crystal  space group  case  functional  remark  highest Γ-point phonon frequency [cm-1]
triclinic Mg2V2O7 (magnesium pyrovanadate)  P-1, No. 2  ε_biax = -1% in the (010) plane  DFT-PBEsol  without LO-TO splitting  1029
monoclinic In2BiSbS2  Cm, No. 8  -  r2SCAN+D3(BJ)  without LO-TO splitting  275
tetragonal Ba5Bi2OS  P4/mmm, No. 123  -  DFT-r2SCAN  without LO-TO splitting  253
tetragonal Mg4Cl3FAt4  I-42m, No. 121  -  r2SCAN+D3(BJ)  without LO-TO splitting  329
rhombohedral BaPdLi2  R-3m, No. 166  cell parameters taken from BaPdAg2  DFT-PBEsol  without LO-TO splitting  349
chalcopyrite CuGaTe2  I-42d  +1.5% uniaxial strain along [110]  DFT-r2SCAN  without LO-TO splitting  204
Sc3InO  Pmmm  -  MACE-MPA-0 (machine-learned potential)  without LO-TO splitting  395
tetragonal YMn2Si2  I4/mmm, No. 139  cell parameters taken from ScMn2Si2  DFT-PBEsol  without LO-TO splitting  456